Calculated properties

formula & system & theory & remark & result \\
\hline
BAs:Sn (F-43m, [Sn] = 2.3×10²¹ cm⁻³, 6.25% of the B sublattice) & periodic array of neutral dopants, at the undoped r2SCAN lattice, no spin-orbit coupling & LAK on r2SCAN geometries & not checked against measurements & Fermi level above the conduction band edge (undoped host with as many electrons in rigid bands) 0.436 eV; density of states at the Fermi level (undoped host with as many electrons in rigid bands) 9.3e+21 per eV per cm³ \\
Pmc2₁ MgZnO2 with an Ce-for-Mg substitution level of 3.12% (6.6×10²⁰ cm⁻³) & ordered alloy, periodic array of neutral dopants, at the undoped r2SCAN lattice, no spin-orbit coupling & LAK on r2SCAN geometries & not checked against measurements & Fermi level above the conduction band edge (undoped host with as many electrons in rigid bands) 0.740 eV; density of states at the Fermi level (undoped host with as many electrons in rigid bands) 1.6e+21 per eV per cm³ \\
rutile GeO2 (P42/mnm) with W on 6.25% of the Ge sites (2.2×10²¹ cm⁻³) & periodic array of neutral dopants, at the undoped r2SCAN lattice, site symmetry mmm, no spin-orbit coupling & r2SCAN & not checked against measurements; another form is close in energy, and other methods may prefer it; dopant states pin the Fermi level, so the carrier count is an estimate & Fermi level above the conduction band edge (undoped host with as many electrons in rigid bands) 0.168 eV; density of states at the Fermi level (undoped host with as many electrons in rigid bands) 4.2e+20 per eV per cm³ \\
R3m phase of InGaZnO4 with tungsten impurities occupying 6.25% of the gallium lattice sites (7.7×10²⁰ per cm³) & crystal with Ga and Zn in separate layers, periodic array of neutral dopants, at the undoped r2SCAN lattice, site symmetry 3m, no spin-orbit coupling & TASK on r2SCAN geometries & not checked against measurements; another form is close in energy, and other methods may prefer it & Fermi level above the conduction band edge (undoped host with as many electrons in jellium) 0.925 eV \\
Zn2SnO4 (P4122):W_Zn 6.25%, 1.5×10²¹ cm⁻³ & periodic array of neutral dopants, site beside 6 O, at the undoped r2SCAN lattice, site symmetry 2, no spin-orbit coupling & HSE06 on r2SCAN geometries & not checked against measurements & Fermi level above the conduction band edge (undoped host with as many electrons in jellium) 1.439 eV \\
In-doped Zn2SnO4 (P4122) with 3.12% of the Zn sites substituted (7.7×10²⁰ cm⁻³) & periodic array of neutral dopants, site beside 6 O, at the undoped r2SCAN lattice, site symmetry 2, no spin-orbit coupling & TASK on r2SCAN geometries & not checked against measurements; another form is close in energy, and other methods may prefer it & Fermi level above the conduction band edge 0.888 eV \\
Se-doped GaSb (F-43m, 2.7×10²⁰ cm⁻³, 1.56% of Sb sites substituted) & periodic array of neutral dopants, at the undoped r2SCAN+rVV10 lattice, no spin-orbit coupling & TASK on r2SCAN geometries & not checked against measurements; the sampled k-points may miss some valleys & Fermi level above the conduction band edge (undoped host with as many electrons in jellium) 0.427 eV \\
AlP (F-43m) with Te on 1.56% of the P sites (3.8×10²⁰ cm⁻³) & periodic array of neutral dopants, at the undoped r2SCAN lattice, no spin-orbit coupling & r2SCAN & not checked against measurements & Fermi level above the conduction band edge 0.222 eV \\
S-doped GaP (F-43m, 7.7×10²⁰ cm⁻³, 3.12% of P sites substituted) & periodic array of neutral dopants, at the undoped r2SCAN lattice, no spin-orbit coupling & HSE06 on r2SCAN geometries & not checked against measurements & Fermi level above the conduction band edge (undoped host with as many electrons in rigid bands) 0.228 eV; density of states at the Fermi level (undoped host with as many electrons in rigid bands) 5.3e+21 per eV per cm³ \\